Calculated properties

r2SCAN meta-GGA predicts that orthorhombic Sr2MgHfS5 (space group No. 36) has a piezoelectric stress coefficient e_33 maximized over crystal orientation of 0.77 C/m2, a maximum longitudinal piezoelectric coefficient d_33* of 16.5 pC/N, a max. shear d coefficient of 14.0 pC/N, a magnitude of the hydrostatic piezoelectric coefficient d_h of 14.3 pC/N, a max. longitudinal piezo voltage constant g of 120 mV m/N and a highest electromechanical coupling constant K² (thickness mode) of 8.6 %.
r2SCAN meta-GGA gives tetragonal Sr2Ti2As2OF2 (space group No. 139) an O c-axis RMS displacement at 298 K of 0.134 Å, a square root of the mean-square displacement (MSD) of O along an axis normal to c at 298 K of 0.066 Å, a F c-axis RMS displacement at 298 K of 0.105 Å and a square root of the mean-square displacement (MSD) of F along an axis normal to c at 298 K of 0.095 Å.